| Compound | System | Functional | Remark | Lower-bound log₁₀ uptake-rate ratio, TiN(100)/SiO2, at 150 °C | Lower-bound log₁₀ uptake-rate ratio, TiN(100)/SiO2, at 250 °C | Lower-bound log₁₀ uptake-rate ratio, TiN(100)/SiO2, at 350 °C | log10 of the TiN(100)/SiO2 uptake rate ratio, upper limit, at 150 °C | log10 of the TiN(100)/SiO2 uptake rate ratio, upper limit, at 250 °C | log10 of the TiN(100)/SiO2 uptake rate ratio, upper limit, at 350 °C |
|---|---|---|---|---|---|---|---|---|---|
| TiN(100) (bare) versus OH-terminated a-SiO2 at 4.1 per nm² | initial uptake of (2,4-dimethylpentadienyl)(ethylcyclopentadienyl)ruthenium after the inhibitor butanethiol (100 Pa; a layer with a one-molecule gap in each cell wherever it stays), precursor pressure of 10 Pa | transition-state theory on r2SCAN+rVV10 (no better than guessing on published processes) | this method missed its lab check on sticking probabilities; first steps on ideal surfaces, not a film's selectivity; one patch of a glass that a learned potential made; the limits are for a further step that takes 1 s or no time; the slab has a lower form; this approach missed its lab check on selectivity; uptake on SiO2 is rough; uptake on TiN(100) may be too low | -76.3 | -55.7 | -47.7 | -60.0 | -48.8 | -42.0 |